DFT results

compound, space group, system, method, remark, surface energy σ [J/m2], experiment
Au2 Sr1, P6/mmm, "(11-20) surface, 4.8 Å film", r2SCAN+rVV10, doubtful: it includes the strain energy of another functional's geometry, 0.99, -
alpha-cristobalite GeO₂, -, "(0 0 1) surface, 11.0 Å film", r2SCAN, doubtful: it includes the strain energy of another functional's geometry, 1.66, -
Cr1 Mg1 O4, I4₁/amd, "(1 1 0) surface, 4.7 Å film", AM05, doubtful: it includes the strain energy of another functional's geometry, 0.59, -
Al3 As6 Ga1 In2, C2/m, "(1 0 0) surface, 13.6 Å film", vdW-DF, doubtful: it includes the strain energy of another functional's geometry, 0.42, -
O4 Si1 Zr1, I4₁/amd, "(1 1 0) surface, 9.3 Å film", PBEsol, doubtful: it includes the strain energy of another functional's geometry, 1.41, -
C4 Ca1 Mg1, Cm, "(0 1 0) surface, 7.4 Å film", LAK, doubtful: it includes the strain energy of another functional's geometry, 0.46, -
Pb3 Se2 Te1, C2/m, "(0 1 0) surface, 20.2 Å film", PW91, doubtful: it includes the strain energy of another functional's geometry, 0.32, -
WMo2, Cmmm, "(010) surface, 13.2 Å film", PBEsol, doubtful: it includes the strain energy of another functional's geometry, 3.43, -
monoclinic Cu₂SnS₃, -, "(0 1 0) surface, 11.4 Å film", PET-OMat-S (machine-learned potential), -, 0.40, -
alpha-LiSiNO, -, "(1 0 0) surface, 13.1 Å film", PBE, -, 1.52, -
Al1 As2 Ga2 P1, I-4m2, "(1 0 0) surface, 4.0 Å film", PBEsol, -, 0.64, -
Pd1 Sn4, Ccce, "(1 1 0) surface, 11.2 Å film", r2SCAN, -, 0.55, -
Co1 Fe2 Ni1, Pmmm, "(1 1 0) surface, 6.1 Å film", PBEsol, -, 2.51, -
B20 CoSi, P2₁3, "(0 0 1) surface, 13.3 Å film", rVV10, doubtful: it includes the strain energy of another functional's geometry, 2.06, -
ordered In₀.₈Ga₀.₂P, Imm2, "(1 0 0) surface, 4.1 Å film", PBEsol, -, 0.58, -
CuPt-ordered In₀.₅Ga₀.₅P, -, "(11-20) surface, 4.0 Å film", PET-MAD-S 1.6 (machine-learned potential), -, 0.60, -
B27 TiSi, -, "(0 0 1) surface, 12.5 Å film", PBEsol, doubtful: it includes the strain energy of another functional's geometry, 2.71, -
BaHfSbBi, R3m, "(11-20) surface, 8.8 Å film", PBE, -, 0.56, -
Ta, Im-3m, "(1 1 1) surface, 10.4 Å film", spline MEAM (force field), -, 3.55, Ta (Im-3m): mean surface energy 2.5 J/m² (at the melting point)
Lu1 O4 Ta1, P2/c, "(0 0 1) surface, 5.2 Å film", PBE+rVV10L, doubtful: it includes the strain energy of another functional's geometry, 1.43, -
InAl2N2P, P3m1, "(11-20) surface, 6.9 Å film", r2SCAN, -, 0.88, -
ordered Ta₀.₅Nb₀.₅C, P-6m2, "(11-20) surface, 9.1 Å film", PBE, doubtful: it includes the strain energy of another functional's geometry, 2.51, -
TaMoO4, P21/c, "(001) surface, 5.0 Å film", PBE, -, 1.23, -
Al12 Mo1, Im-3, "(0 0 1) surface, 7.6 Å film", LDA, doubtful: it includes the strain energy of another functional's geometry, 1.31, -